First-principles data

Within r2SCAN + spin-orbit coupling, electron carriers in orthorhombic strontium stannate in Pnma is found to have a Seebeck coefficient (1e+18 cm⁻³ doping, 300 K) of -363 uV/K, a Seebeck coefficient (1e+19 cm⁻³ doping, 300 K) of -177 uV/K and a Seebeck coefficient (1e+20 cm⁻³ doping, 300 K) of -51 uV/K.
SrPd(SeO3)2 in C2/c (at 300 K) was studied in r²SCAN, where its phonon thermal conductivity (κ_ph) equals 2.5 W/mK, its lattice contribution to thermal conductivity in the isotopically pure limit equals 2.5 W/mK, its κ_L at 100 nm grain size equals 2.0 W/mK, its thermal diffusivity α (lattice only) equals 1.2 mm²/s, its volumetric specific heat at constant volume equals 2.02 MJ/(m³ K) and its anharmonic phonon line width in % of frequency (heat-capacity-weighted average) equals 2.5.
Within r2SCAN+U, double perovskite Tb2NiMnO6 (at T = 300 K) is found to have a percentage ratio of third-order to harmonic forces under classical thermal sampling of 14, a four-phonon share of heat-carrying phonon scattering in per cent of 6 and a 100 × κ_C/(κ_P + κ_C) of 5.
TaIr7 in Fm-3m (at T = 300 K) was studied in r²SCAN (remark: metallic, and in good metals electrons carry most of the heat; the lattice part leaves out scattering by electrons, so may be too high), where its Wiedemann–Franz electronic thermal conductivity at 300 K equals 66 W/mK, its phonon thermal conductivity (κ_ph) equals 22 W/mK, its lattice contribution to thermal conductivity in the isotopically pure limit equals 23 W/mK, its κ_L at 100 nm grain size equals 15 W/mK, its thermal diffusivity α (lattice only) equals 8.1 mm²/s, its volumetric specific heat at constant volume equals 2.74 MJ/(m³ K) and its anharmonic phonon line width in % of frequency (heat-capacity-weighted average) equals 0.26.
Within HSE06 + spin-orbit coupling, electron carriers in CdBeTe2 in Cm is found to have a maximum S²σ/τ at 300 K for abs(S) ≥ 100 μV/K of 17 ×10¹⁰ W/(m K² s).
Within HSE06, Sr2Bi2O2S3 in C2/m is found to have an electronic dielectric constant of 6.83, a refr. index of 2.61, a birefringence Δn of 0.847, a sub-gap reflectivity R of 0.199 and an electronic part of the polarisability (α_el) of 32.4 Å³ per formula unit.
Electron carriers in LiScS2 in R-3m was studied in HSE06 + spin-orbit coupling, where its Seebeck coefficient (1e+18 cm⁻³ doping, 900 K) equals -686 uV/K, its Seebeck coefficient (1e+19 cm⁻³ doping, 900 K) equals -488 uV/K, its Seebeck coefficient (1e+20 cm⁻³ doping, 900 K) equals -293 uV/K and its Seebeck coefficient (1e+21 cm⁻³ doping, 900 K) equals -123 uV/K.
Within PBEsol + spin-orbit coupling, CaLaPtZn in Amm2 is found to have a plasma frequency along the a axis of 3.2 eV, a plasma frequency along the b axis of 2.9 eV and a ħω_p,c of 2.9 eV.
Within r²SCAN, MnGa4 in Im-3m (at T = 600 K) is found to have a percentage ratio of third-order to harmonic forces under classical thermal sampling of 21, a four-phonon share of heat-carrying phonon scattering in per cent of 20 and a 100 × κ_C/(κ_P + κ_C) of 5.
Au3InTiTe4 in P-43m was studied in r2SCAN and r2SCAN+rVV10 (remark: signs depend on the cell's orientation), where its clamped-ion electro-optic coefficient r41 equals 3.56 pm/V.
Within r²SCAN, AgCuPS4 in I-4 (at T = 300 K) (remark: metallic, and in good metals electrons carry most of the heat; the lattice part leaves out scattering by electrons, so may be too high) is found to have a phonon thermal conductivity in the a direction inside one 100 nm grain of 1.0 W/mK, a b-axis lattice thermal conductivity of a single 100 nm grain of 1.0 W/mK and a κ_L ∥ c (within one 100 nm grain) of 0.75 W/mK.
WSb2O6 in P21 (at T = 300 K) was studied in r²SCAN, where its a-axis lattice thermal conductivity equals 2.9 W/mK, its lattice thermal conductivity along [010] equals 2.0 W/mK and its κ_lat (c axis) equals 2.1 W/mK.
Within r²SCAN, wolframite-type gallium niobate is found to have an rms displacement of O along the a axis at 298 K of 0.071 Å, an O rms displacement from equilibrium along b, ⟨u_b²⟩^(1/2), at 298 K of 0.073 Å and a √⟨u_c²⟩ of O at 298 K of 0.070 Å.
Bi3InSe6 in R3m was studied in r2SCAN and r2SCAN+rVV10 (remark: signs depend on the cell's orientation), where its ionic contribution to the electro-optic coefficient r33 equals -1.52 pm/V, its ionic contribution to the electro-optic coefficient r22 equals -1.54 pm/V, its ionic contribution to the electro-optic coefficient r51 equals 1.51 pm/V and its ionic contribution to the electro-optic coefficient r13 equals 0.15 pm/V.
Within r²SCAN, orthorhombic perovskite NaOsO3 (at T = 600 K) is found to have a frequency below which phonons contribute 50% of κ_L in 100 nm grains of 94 cm^-1 and a frequency below which phonons contribute 90% of κ_L in 100 nm grains of 303 cm^-1.
Within r²SCAN, TiMnCoGe in F-43m (at T = 600 K) is found to have a frequency below which phonons contribute 50% of κ_L in 100 nm grains of 163 cm^-1 and a frequency below which phonons contribute 90% of κ_L in 100 nm grains of 278 cm^-1.